Simulation summary

Crystal & Space group & Case & Functional & Remark & Result \\
\hline
clean Cu(111) & - & ordered monolayer of the thiol C7H8S (R-SH → RS* + ½ H2, R = benzyl), molecular coverage 5.21 nm⁻², 2 per periodic cell & BEEF-vdW on rev-vdW-DF2 geometries & not checked against measurements & substrate workfunction (WF) before SAM deposition 4.99 eV \\
wurtzite GaN & P63mc & vacancy of Ga, charge 0, spin 3/2, about C3v symmetry & PBEsol on HSE06 geometries & - & total spin population on the Ga atoms 0.01 electrons; total spin population on the N atoms 2.99 electrons \\
wet-etch step in which H2SO4 in water breaks the Si-O bond of the SiO2 cluster model SiF3-OSiH3 & - & associative mechanism, 3 additional explicit waters, preformed etchant complex at 1 mol/L & r2SCAN-D4/SMD//B3LYP-D4 & this method missed its lab check & overall free-energy barrier ΔG‡ (25 °C, largest climb from the reactants or any earlier minimum) 62.9 kJ mol⁻¹; log10 of the pseudo-first-order Eyring rate constant per bond in s⁻¹ at 25 °C and 1 mol/L preassociated etchant 1.8 \\
InGaZnO4 in the amorphous phase & - & In atom (neighbours O at 2.13, 2.13, 2.21, 2.21 and 2.26 Å; nearest metal Zn at 3.11 Å; 4.39 Å from the defect) at an O vacancy holding two H (charge +1; as H2; the missing O was bonded to 2 In and 1 Ga; nearest metals In at 2.1 Å, Ga at 2.3 Å, In at 3.0 Å, Ga at 3.7 Å and Ga at 3.8 Å) & LAK on r2SCAN geometries & a learned potential made the glass; it may ionize in a larger cell; this form is never the stable one in HSE06 & site-projected s spin magnetisation (PAW sphere) 0.003 electrons; p component of the local spin magnetization in the PAW sphere 0.000 electrons; d contribution to the atomic spin moment inside the PAW sphere 0.000 electrons \\
caesium graphite & P6/mmm & relaxed using the r2SCAN functional & LAK + Boltzmann transport with a constant mean free path & the same calculation in r2SCAN missed its lab check; so anisotropic that a polycrystal's value can lie far from the mean & initial slope dρ_H/dB of the ordinary Hall resistivity for B ∥ a at 295 K (negative if electron-like) -7.86 ×10⁻¹⁰ m³/C; low-field ordinary R_H (295 K, H ∥ c) 1.40 ×10⁻¹⁰ m³/C; direction-averaged ordinary low-field Hall coefficient R_H at 295 K (negative for electrons) -4.77 ×10⁻¹⁰ m³/C \\
*AlClF → *AlF + *Cl on the Al/Ir-terminated IrAl(110) facet & - & - & harmonic transition-state theory on RPBE//rev-vdW-DF2 & - & log10 of the forward rate constant in s⁻¹ at 200 °C 7.5; log10 of the forward rate constant in s⁻¹ at 300 °C 8.4; log10 of the forward rate constant in s⁻¹ at 400 °C 9.1; log10 k_b (s⁻¹ per site, unit coverages) at 300 °C 11.1 \\
Si–Nb pair (neutral atoms, isolated) & - & lowest-energy electronic solution found, head-on encounter, energy as E_CM & scalar-relativistic LDA & not checked against measurements & r_min(E = 1000 eV) 0.517 angstrom; r_min(E = 3000 eV) 0.3452 angstrom \\
first transition state in the aqueous cleavage of the Ge-O bond of GeH2(SiH3)-OH (a cluster model of SiGe) by H2O2 (keeping its O-O bond) & - & 3 further explicit waters, etchant at 1 mol/L, associative path; at this point: Ge-O forms and 2 H transfers & ωB97M-V/SMD//B3LYP-D4 & - & Wiberg bond index of the Ge–O bond to the leaving group 0.49; IAO charge on the central Ge atom 0.63 e; partial charge on the leaving oxygen from intrinsic atomic orbital analysis -0.90 e; Ge-O WBO (bond being formed) 0.33 \\
Ag(100) slab, initially bare, with Cl surface coverage of 0.8 atoms per square nanometre & - & removal of one surface atom as AgCl(g), surface unit cell of 1.33 nm² & r2SCAN+rVV10 & not checked against measurements; an upper bound & E_removal (easiest site found, any ligands from the surface) 3.87 eV \\
H2O* + I* → HI* + OH* step on the (111) surface of Rh & - & - & r2SCAN+rVV10//rev-vdW-DF2 & the same calculation in rev-vdW-DF2 missed its lab check; the slab's lower magnetic state isn't used; the top lies below the separated reactants or products & barrier height from the separately adsorbed reactants 2.08 eV \\
ordered In0.125Al0.875N & Cm & point defect Ti_Al, ordered alloy, 4b site with 4 N nearest neighbors at an average distance of 1.90 Å, chemical potentials set to those of the pure elements & r2SCAN with HSE06 band edges & not checked against measurements & formation energy with the Fermi level at midgap -0.12 eV; equilibrium charge state for a mid-gap Fermi level 1 e \\
the gas-phase dissociative electron attachment e⁻ + SiBr2I2 → SiBrI2⁻ + Br & - & - & B2GP-PLYP-D3(BJ)//ωB97X-D3(BJ) & not checked against measurements & thermodynamic threshold energy at 0 K 0.46 eV \\
amorphous In-Zn-O with In:Zn = 1:1 & - & Zn atom (bonded to 4 O; 3.38 Å from the defect) at an O vacancy (charge +2; the missing O was bonded to 1 In and 3 Zn; nearest metals Zn at 2.0 Å, Zn at 2.2 Å, Zn at 2.5 Å, In at 2.6 Å and Zn at 3.4 Å) & HSE06 on r2SCAN geometries & such values missed their lab check; a learned potential made the glass & ⁶⁷Zn quadrupolar coupling constant C_Q -29.1 MHz \\
an O vacancy in amorphous In-Ga oxide (In:Ga = 1:1) & - & - & HSE06 (relaxed in HSE06) & a learned potential made the glass; not checked against measurements & site-to-site spread (SD) of the lowest single-jump vacancy barrier, q = +2 0.32 eV \\
SiCl2 adsorbed on Si-terminated MnP-type RhSi(011) (axes b < a < c) & - & - & optB88-vdW//rev-vdW-DF2 & the same calculation in rev-vdW-DF2 missed its lab check on binding energies & harmonic Gibbs free energy of adsorption at 10 Pa and 200 °C -1.34 eV; harmonic Gibbs free energy of adsorption at 10 Pa and 300 °C -1.08 eV; harmonic Gibbs free energy of adsorption at 10 Pa and 400 °C -0.83 eV \\
alpha-quartz silicon dioxide & - & C_O–H_i pair, lowest-energy configuration for each charge state & HSE & the supercell may bias an open shell's anisotropy; not checked against measurements & ε(+1/0) − E_VBM at ΔV/V = -1.5% (hydrostatic) 1.576 eV; ε(+1/0) − E_VBM at ΔV/V = +1.5% (hydrostatic) 1.535 eV; Fermi level above E_V at which the stable charge state changes between +1 and 0, with -2% biaxial strain in the (001) plane 1.628 eV; CTL (+1/0) from the valence band edge at -1% strain, [100] uniaxial loading, most favourable orientation 1.575 eV; CTL (+1/0) from the valence band edge at +1% strain, [100] uniaxial loading, most favourable orientation 1.528 eV \\